| Compound | Symmetry | Case | Functional | Result |
|---|---|---|---|---|
| fcc aluminum | - | neutral v(Al) defect, 36-atom cell | AM05 | electronic DOS in a window of about ±0.4 eV centered on the Fermi energy 0.413 states/eV per atom |
| Ti₂Zr₂CN₃ | R-3m | - | DFT (PBEsol) | electronic DOS in a window of about ±0.4 eV centered on the Fermi energy 0.324 states/eV per atom |
| MoTiSe₄ | P-6m2 | - | rSCAN | electronic DOS in a window of about ±0.4 eV centered on the Fermi energy 0.229 states/eV per atom |
| NiAl₂ | P-3m1 | - | r2SCAN meta-GGA | electronic DOS in a window of about ±0.4 eV centered on the Fermi energy 0.400 states/eV per atom |
| SnPtMgLi | F-43m | neutral v(Li) defect, 32-atom cell | RPBE | electronic DOS in a window of about ±0.4 eV centered on the Fermi energy 0.270 states/eV per atom |
| TiNb2CN2 | I4mm | O substituting for N (next to 5 Nb and 1 Ti), 10% O | r2SCAN meta-GGA | electronic DOS in a window of about ±0.4 eV centered on the Fermi energy 0.403 states/eV per atom |
| Pd₅Ca | P6/mmm | Cd(Ca) defect, 1 in 6 | r²SCAN+SOC | electronic DOS in a window of about ±0.4 eV centered on the Fermi energy 0.776 states/eV per atom |
| Pt₂Si₃ | P6₃/mmc | neutral v(Pt) defect, 30-atom cell | DFT (PBE) | electronic DOS in a window of about ±0.4 eV centered on the Fermi energy 0.258 states/eV per atom |
| PtTi₃Si₄ | Pm | - | DFT-LDA | electronic DOS in a window of about ±0.4 eV centered on the Fermi energy 0.611 states/eV per atom |
| romarchite (stannous oxide) | - | H(O) defect, under -0.75% of biaxial strain in the (001) plane, 25% H | PBEsol+D3(BJ) | electronic DOS in a window of about ±0.4 eV centered on the Fermi energy 0.307 states/eV per atom |
| ordered YTe₀.₅Se₀.₅ | R-3m | neutral v(Se) defect, 28-atom cell | WC | electronic DOS in a window of about ±0.4 eV centered on the Fermi energy 0.522 states/eV per atom |
| Co4HfZrSi3Ge | Amm2 | - | DFT-LDA | electronic DOS in a window of about ±0.4 eV centered on the Fermi energy 0.584 states/eV per atom; mixing energy relative to Co₄HfZrSi₄ and Co₄HfZrGe₄ in the Cmmm structure 1.790 meV per atom |
| SbAs4 | C2/m | Si substituting for Sb, 1 in 6 | DFT (PBEsol) | electronic DOS in a window of about ±0.4 eV centered on the Fermi energy 0.173 states/eV per atom |
| AlAgCu₄ | Pm | - | DFT (PBE) | electronic DOS in a window of about ±0.4 eV centered on the Fermi energy 0.306 states/eV per atom; mixing energy relative to Cu₅Al and Ag₅Al in the P2/m structure 42.92 meV per atom |
| In₅Ta₂Hf₄ | C2/c | - | r2SCAN meta-GGA | electronic DOS in a window of about ±0.4 eV centered on the Fermi energy 0.759 states/eV per atom |
| L21 Co₂FeGe | - | Au(Co) defect, 1 in 16 | SCAN | electronic DOS in a window of about ±0.4 eV centered on the Fermi energy 0.334 states/eV per atom; spin polarization near the Fermi level -9.90 %; total spin moment ms of the cell 48.93 Bohr magnetons; maximum spin magnetic moment on a single atom 3.140 Bohr magnetons |